At the HSE06 hybrid DFT level, F on O's site next to Y on Zr's site in HfZrO4 (Pc) (polar orthorhombic phase, Hf and Zr in alternate (001) planes, charge -1, spin 1/2, on the O site with 1 Hf and 2 Zr at a mean 2.11 Å, about C1 symmetry, nucleus: Hf with 7 O at 2.05 to 2.25 Å, 3.24 Å from the atom with the most spin) (remark: hardly checked against measurements for such a metal; this charge is never the stable one; the isotropic part lacks core polarization) shows a ¹⁷⁷Hf principal hyperfine coupling constant (smallest in magnitude) of -3.14 MHz, a ¹⁷⁷Hf A-tensor eigenvalue of intermediate magnitude of -9.44 MHz and a ¹⁷⁷Hf A-tensor eigenvalue of largest magnitude of -11.4 MHz.

At the HSE06 hybrid DFT level, a barium–vacancy defect pair (Ba_Hf–v_O) in monoclinic HfO₂ (No. 14) (charge -1, spin 1/2, on the O site with 3 Hf at a mean 2.08 Å, about C1 symmetry, nucleus: Hf with 7 O at 2.03 to 2.26 Å, 3.5 Å from the atom with the most spin) (remark: hardly checked against measurements for such a metal; the orbital term is left out, and may be large; the isotropic part lacks core polarization) shows a ¹⁷⁷Hf principal hyperfine coupling constant (smallest in magnitude) of 16.9 MHz, a ¹⁷⁷Hf A-tensor eigenvalue of intermediate magnitude of 17.6 MHz and a ¹⁷⁷Hf A-tensor eigenvalue of largest magnitude of 19.4 MHz.